Calculated properties

compound & space group & case & theory & remark & minimum dE_f/dε over defect orientations for biaxial tensile strain in the (001) plane, charge state 0 [meV/%] & (dE_f/dε_∥)_max over orientations, (001) biaxial strain, tension positive, q = 0 [meV/%] & strain derivative of the defect formation energy for uniaxial stress along [110] (tensile strain positive), charge state 0, minimum over defect orientations [meV/%] & strain derivative of the defect formation energy for uniaxial stress along [110] (tensile strain positive), charge state 0, maximum over defect orientations [meV/%] \\
\hline
MgO & Fm-3m & titanium-on-magnesium substitution next to a nitrogen-on-oxygen substitution, lowest-energy configuration for each charge state & DD-r2SCAN & the supercell may bias an open shell's anisotropy; not checked against measurements & -91 & -58 & -43 & -27 \\